NiPd$_{3}$Fe$_{3}$Mn in Pmm2, under an applied pressure of 2 GPa
functional: r²SCAN
lattice constant a: 2.712 Å
lattice parameter b: 3.627 Å
lattice parameter c: 10.79 Å
volumetric mass density: 9.393 g/cm^3
⟨d$_{NN}$⟩: 2.607 Å
min. Fe–1NN distance: 2.561 Å

PtVS$_{3}$Se in P3m1, ↑↓↑↓ spin stacking of (0001) planes
functional: r2SCAN+D3(BJ)
lattice constant a: 3.455 Å
lattice parameter c: 11.12 Å
volumetric mass density: 6.083 g/cm^3
⟨d$_{NN}$⟩: 2.397 Å

Cd3Zn2STe4 in Cm, at 2 GPa
functional: HSE06
lattice constant a: 14.46 Å
lattice parameter b: 4.360 Å
lattice parameter c: 10.68 Å
volumetric mass density: 5.719 g/cm^3
⟨d$_{NN}$⟩: 2.583 Å
min. Te–1NN distance: 2.626 Å

yttrium heptatantalate (YTa$_{7}$O$_{19}$) in P$\bar{6}$c2, (0001)-plane biaxial strain: +0.5%
functional: r²SCAN
lattice constant a: 6.242 Å
lattice parameter c: 19.85 Å
volumetric mass density: 8.227 g/cm^3
⟨d$_{NN}$⟩: 1.984 Å
min. Y–1NN distance: 2.395 Å
longest Y–neighbour distance in the first coordination sphere: 2.614 Å

Sb$_{8}$S$_{9}$ in R$\bar{3}$m
functional: r2SCAN+D3(BJ)
lattice constant a: 3.926 Å
lattice parameter c: 96.11 Å
volumetric mass density: 4.902 g/cm^3
⟨d$_{NN}$⟩: 2.724 Å

TaW4MoAs6 in P3m1, +0.8% uniaxial strain along [0001]
functional: r²SCAN
lattice constant a: 3.039 Å
lattice parameter c: 26.51 Å
volumetric mass density: 11.45 g/cm^3
⟨d$_{NN}$⟩: 2.533 Å
min. W–1NN distance: 2.521 Å
longest W–neighbour distance in the first coordination sphere: 2.561 Å

Zr4N2O5 in I4cm, -1% biaxial strain in the (110) plane
functional: r²SCAN
lattice constant a: 10.20 Å
lattice parameter c: 9.988 Å
volumetric mass density: 6.043 g/cm^3
⟨d$_{NN}$⟩: 2.150 Å
min. O–1NN distance: 2.133 Å
longest O–neighbour distance in the first coordination sphere: 2.312 Å

ZnHg$_{2}$SeTe$_{2}$ in P3m1, under an applied pressure of 2 GPa
functional: r²SCAN
lattice constant a: 4.369 Å
lattice parameter c: 10.87 Å
volumetric mass density: 7.401 g/cm^3
⟨d$_{NN}$⟩: 2.657 Å
min. Hg–1NN distance: 2.634 Å
longest Hg–neighbour distance in the first coordination sphere: 2.769 Å

Al$_{3}$Ga$_{2}$N$_{3}$P$_{2}$ in R3m
functional: r²SCAN
lattice constant a: 3.399 Å
lattice parameter c: 42.57 Å
volumetric mass density: 3.794 g/cm^3
⟨d$_{NN}$⟩: 2.002 Å

Al$_{3}$Cu$_{2}$Pt$_{3}$Ir in Pmm2
functional: r²SCAN
lattice constant a: 4.173 Å
lattice parameter b: 4.291 Å
lattice parameter c: 8.175 Å
volumetric mass density: 11.18 g/cm^3
⟨d$_{NN}$⟩: 2.473 Å

ordered Ge$_{0.5}$Si$_{0.5}$O$_{2}$ in C222$_{1}$, (010)-plane biaxial strain: +1.5%
functional: GGA-PBEsol
lattice constant a: 7.182 Å
lattice parameter b: 7.052 Å
lattice parameter c: 7.119 Å
volumetric mass density: 3.035 g/cm^3
⟨d$_{NN}$⟩: 1.649 Å
min. O–1NN distance: 1.630 Å

CuV$_{9}$ in Cmmm
functional: r²SCAN
lattice constant a: 3.030 Å
lattice parameter b: 3.996 Å
lattice parameter c: 21.67 Å
volumetric mass density: 6.609 g/cm^3
⟨d$_{NN}$⟩: 2.507 Å